{"formula": "the transition state of the gas-phase protolysis RuH2(PF3)4 + HCl → RuHCl(PF3)4 + H2", "case": "singlet path", "xc": "ωB97X-V", "Ru-H distance (breaking bond) [Å]": 2.51, "Ru-H Mayer bond order (breaking bond)": 0.17, "H-Cl distance (breaking bond) [Å]": 1.29, "H-Cl Mayer bond order (breaking bond)": 0.94, "Ru-Cl distance (forming bond) [Å]": 3.07, "Ru-Cl Mayer bond order (forming bond)": 0.20}